Simulation summary

r2SCAN+rVV10 predicts that ordered Rb₀.₄Li₀.₆I (space group C2/m, #12) has a density of 3.87 g/cm³, an energy above competing phases of 1 meV/atom and a cohesive energy of 2.89 eV/atom.

DFT-PBE predicts that BaSn (space group Cmcm) has a density of 5.28 g/cm³, an energy above competing phases of -53 meV/atom, a cohesive energy of 3.24 eV/atom and a states at Fermi level of 0.35 per eV per atom.

DFT (r2SCAN) predicts that Co₃Ru (space group P6₃/mmc, #194) has a density of 9.92 g/cm³, an energy above competing phases of 173 meV/atom, a cohesive energy of 4.95 eV/atom and a states at Fermi level of 1.08 per eV per atom.

r2SCAN+U predicts that RbNi2F6 (space group Fd-3m) has a density of 4.13 g/cm³ and a states at Fermi level of 0.163 per eV per atom.